Calculated properties

hydroxylated (-111) face of monoclinic-phase HfO<sub>2</sub> bearing 2.3 terminal and 2.3 bridging OH groups per square nanometer, C atom (bonded to 3 H and N; one of 8 alike) of intact adsorbed Zr(NMe2)4, 0.76 nm⁻² coverage
functional: PBEsol ΔSCF on r2SCAN+rVV10 geometries
remark: not checked against measurements; at best metastable, as a reacted form is lower
C 1s binding energy shift with respect to C bound to 3 H and one N in gas-phase TDMAZr: -0.74 eV

CrB-type strontium monogermanide (space group No. 63), crystal structure from r2SCAN, cell edges c, a, b in order of increasing length
functional: LAK
G/A (ballistic) across (111): 0.182 ×10¹⁵ S/m²

protonolysis reaction TaBr<sub>5</sub>(g) + N<sub>2</sub>H<sub>4</sub>(g) → Ta(NH<sub>2</sub>NH)Br<sub>4</sub>(g) + HBr(g)
functional: PBE0-D3(BJ)//ωB97X-D3(BJ)
remark: the same calculation in ωB97M-V missed its lab check on transition metals' reaction enthalpies
298 K reaction enthalpy: -29.5 kJ/mol

TiN (titanium mononitride) (space group No. 225), random distribution of C on the N sublattice, 6% of N sites, equivalent to 2.9 per 100 total lattice sites
functional: r2SCAN on PBEsol geometries
DOS at E<sub>F</sub>: 0.37 states/(eV atom)